DFT results

When CdZnSSe (#160) is calculated with PET-MAD-S 1.6 (machine-learned potential), the ΔEf is -0.9 eV per atom. When Sc5GaN6 (#12) is calculated with PET-OMAD-S (machine-learned potential), the ΔEf is -1.8 eV per atom. We ran DFT-PBEsol on tetragonal SrHfO3 (I4/mcm) (remark: doubtful: it includes the strain energy of another functional's geometry) and found that its ΔEf is -3.4 eV per atom. Measurements on SrHfO3 (monoclinic) find a formation enthalpy of -1827 kJ/mol. We ran PW91 on TiPdSi2 (#31) (remark: doubtful: it includes the strain energy of another functional's geometry) and found that its ΔEf is -0.5 eV per atom. We ran MACE-MPA-0 (machine-learned potential) on NiCuAg (Cmcm) and found that its ΔEf is 0.2 eV per atom. We ran DFT-PBE on InAl4P2As3 (#160) (remark: doubtful: it includes the strain energy of another functional's geometry) and found that its ΔEf is -0.5 eV per atom. When SnHfO3 (#148) is calculated with MACE-MPA-0 (machine-learned potential) (remark: doubtful: it includes the strain energy of another functional's geometry), the ΔEf is -2.7 eV per atom. When stishovite (SiO2) (#136) is calculated with r2SCAN+D3(BJ)-ATM, the ΔEf is -2.9 eV per atom. Experimentally, it has a formation enthalpy of -874.4 kJ/mol (stishovite, 298 K).